Rb2B12H12 (space group Fm-3) / r²SCAN / elastic shear modulus 6.1 GPa / Young's modulus 15.6 GPa / Poisson's ratio (μ) 0.28 / density 1.63 g/cm^3 / bulk modulus under hydrostatic loading 12.1 GPa / universal anisotropy index A^U 0.01
Zr<sub>2</sub>ZnIn<sub>5</sub> (space group Pbam, #55) / r²SCAN / 5p orbital population per In atom (occupied states) 2.2 / occupied In 5p band centre relative to E<sub>F</sub> -3.91 eV
Pd<sub>4</sub>Au<sub>3</sub>Al<sub>2</sub> (space group C2/m, #12) / r²SCAN / real relative permittivity (n² − k²) at 633 nm -7.9 / imaginary part of the dielectric function at 633 nm 13
TlCrGe<sub>2</sub>Cl<sub>8</sub> (space group P-3, #147) / r2SCAN+U+rVV10 shifted to the HSE06 gap / real part of the refractive index at 589 nm with the electric field perpendicular to c 2.15 / refractive index along the c axis at 589 nm 2.13